Simulation summary

Q: What does rev-vdW-DF2 give for AsS2 (C2)?
A: The mean atomic volume is 22.7 Å^3/atom.